{"formula": "clean dimer-reconstructed Si(001)-2×1, four dimers per supercell", "case": "reaction GeH4(g) → GeH3* + H* (dissociative adsorption) at the two atoms of one dimer (bare Si and bare Si), 1.18 nm² supercell", "xc": "rev-vdW-DF2//r2SCAN+rVV10", "remark": "not checked against measurements", "adsorption energy before reaction (negative if bound) [eV]": -0.43, "reaction energy (from the separated reactants to the product) [eV]": -2.14}
{"formula": "hydroxylated (101) surface of α-cristobalite SiO2, 4.9 OH nm⁻², all single silanols", "case": "reaction O-HfCl3* + OH → O-HfCl2(OH)* + Cl (ligand's substitution by a radical; following O-H* + HfCl4 → O-HfCl3* + HCl; the grafted Hf is bonded to one O and one OH of the surface), 1.63 nm² supercell", "xc": "HSE06-D3(BJ)//r2SCAN+rVV10", "remark": "not checked against measurements; an electron probably moves on adsorption; the surface has already gained unpaired spins", "adsorption energy before reaction (negative if bound) [eV]": -1.24}
{"formula": "aminated m-HfO2(001) with 3.8 bridging NH2 and 3.8 bridging OH per nm²", "case": "etch step *Hf + *NH2 + HF(g) → *Hf-F + NH3(g) (HF turning NH2 into NH3), 1.06 nm² supercell", "xc": "rev-vdW-DF2//r2SCAN+rVV10", "remark": "not checked against measurements; the surface is metastable, as it has a lower form", "adsorption energy before reaction (negative if bound) [eV]": -0.33, "reaction energy (from the separated reactants to the separated products) [eV]": -0.32, "reaction energy (from the separated reactants to the separated products, at the best site found) [eV]": -1.03, "reaction energy (from the separated reactants to the adsorbed products, before desorption) [eV]": -1.39}
{"formula": "clean strained Ge(001)-(2×1), ε_∥ = −1.5%", "case": "reaction Si2H6(g) → Si2H5* + H* (dissociative adsorption) at the two atoms of one dimer (bare Ge and bare Ge), 2.48 nm² supercell", "xc": "RPBE//r2SCAN+rVV10", "remark": "not checked against measurements", "adsorption energy before reaction (negative if bound) [eV]": 0.43, "reaction energy (from the separated reactants to the product) [eV]": -0.68}